## H-decorated V_N near the interface between SiO₂ and the polar GaN surfaces, interface 2 (SiO₂ on N-polar GaN(0001̄)), 5.9 Å into the GaN
TASK results
remark: one site in one model; a metastable level in HSE06; the same calculation in HSE06 missed its lab check
thermodynamic charge-state transition energy (+1/0) from the valence band top of GaN: 1.55 eV